4H-SiC, interstitial Au atom (Auᵢ)
functional: r²SCAN
remark: the spin is unsure; a lower state may be missing
no. of unpaired e⁻ (charge +1): 0.0
no. of unpaired e⁻ (charge 0): 1
no. of unpaired e⁻ (charge -1): 0.0
m_loc(Au), q = 0, PAW-sphere projection: 0.01 μ_B